DFT results

Ag$_2$Bi$_2$Ca [P4/nmm]
functional: r2SCAN
ΔH$_f$: -0.27 eV/atom

La3Cu28TiO48 [P1]
functional: r2SCAN+U
ΔH$_f$: -0.94 eV/atom

MnO$_2$ [I4/m]
functional: r2SCAN+U
ΔH$_f$: -1.83 eV/atom
experimental value: MnO2 (β, P42/mnm): formation enthalpy = -520 kJ/mol (298.15 K)

InN$_2$Ti$_4$ [Cmcm]
functional: r2SCAN
ΔH$_f$: -1.20 eV/atom

Ag$_2$BInSe$_4$ [I$\bar{4}$]
functional: HSE06
ΔH$_f$: -0.35 eV/atom

Cd$_7$P$_{32}$Si$_{16}$WZn$_8$ [I$\bar{4}$]
functional: r2SCAN
ΔH$_f$: -0.29 eV/atom

AsN$_3$Th$_3$ [R$\bar{3}$]
functional: r2SCAN
ΔH$_f$: -1.82 eV/atom

CuIn$_4$Sr [Cmcm]
functional: r2SCAN
ΔH$_f$: -0.34 eV/atom

Ga$_3$OSr$_6$ [Cmc2$_1$]
functional: r2SCAN
ΔH$_f$: -0.79 eV/atom

HInO$_2$ [Pmn2$_1$]
functional: HSE06
ΔH$_f$: -1.43 eV/atom

C$_4$Ta$_3$Ti [Pm$\bar{3}$m]
functional: PBEsol
ΔH$_f$: -0.78 eV/atom

Al$_4$AsP$_3$ [Amm2]
functional: r2SCAN+rVV10
ΔH$_f$: -0.69 eV/atom